Q: What does r²SCAN give for SrIrSi (strontium iridium silicide) (space group P4/nmm, #129)?
A: The net magnetic moment μ is 0.00 μ_B/atom.